Simulation summary

r2SCAN+D3(BJ)-ATM gives Ag2ZnSiTe4 (I-42m) a hole effective mass (harmonic mean over directions) of 0.192 m₀. PBEsol predicts that RbBiOTe (R3m) (remark: doubtful) has a hole effective mass (harmonic mean over directions) of 0.228 m₀. r2SCAN+D3(BJ)-ATM gives Zn4HgTe5 (R3m) a hole effective mass (harmonic mean over directions) of 0.237 m₀. vdW-DF2 predicts that Y3Sc2InN6 (P2/m) has a hole effective mass (harmonic mean over directions) of 0.433 m₀. r²SCAN predicts that Cs2KNaOAt2 (Immm) (remark: doubtful) has a hole effective mass (harmonic mean over directions) of 3.093 m₀. HSE06 gives La3ScSe4O4 (C2) a hole effective mass (harmonic mean over directions) of 0.412 m₀. optB86b-vdW predicts that Sr2Ca3Bi2O2 (P-4m2) has a hole effective mass (harmonic mean over directions) of 0.186 m₀ and a formation energy referenced to the P4/mmm phases of Sr5Bi2O2 and Ca5Bi2O2 of 13.06 meV/atom. r²SCAN predicts that Co2Mn3O8 (P63mc) (remark: not the ground state; doubtful: the cell isn't fully relaxed) has a hole effective mass (harmonic mean over directions) of 2.007 m₀ and a maximum site-projected spin moment of 2.704 μ_B. r2SCAN+SOC gives Ag2ZnSiS2TeSe (Cm) a hole effective mass (harmonic mean over directions) of 0.582 m₀. vdW-DF-C09 gives Y2Si3N6 (C2/m) (remark: doubtful) a hole effective mass (harmonic mean over directions) of 1.033 m₀. PBEsol gives SrMgAlNbO6 (F-43m) (remark: doubtful) a hole effective mass (harmonic mean over directions) of 1.254 m₀. r2SCAN+D3(BJ) predicts that Al3GaSe8 (P1) has a hole effective mass (harmonic mean over directions) of 1.960 m₀, a maximum zone-centre phonon frequency ω_max of the modelled cell of 452.7 cm-1 and a formation energy referenced to the P-1 phases of GaSe2 and AlSe2 of 1.131 meV/atom.